1. *CHCHC(C)O → *CCHC(C)O + *H over Ru(10-15): harmonic transition-state theory on RPBE//rev-vdW-DF2 log10 of the rate constant of the forward reaction in s⁻¹ at 200 °C 11.1, log10 of the rate constant of the forward reaction in s⁻¹ at 300 °C 11.5, log10 of the rate constant of the forward reaction in s⁻¹ at 400 °C 11.8, 300 °C reverse rate constant per site at unit coverages, log10(k/s⁻¹) 7.1
2. *MoOI → *MoI + *O over Mo(110): harmonic transition-state theory on rev-vdW-DF2 (remark: this method missed its lab check on barriers) log10 of the rate constant of the forward reaction in s⁻¹ at 200 °C 8.4, log10 of the rate constant of the forward reaction in s⁻¹ at 300 °C 9.1, log10 of the rate constant of the forward reaction in s⁻¹ at 400 °C 9.6, 300 °C reverse rate constant per site at unit coverages, log10(k/s⁻¹) 7.8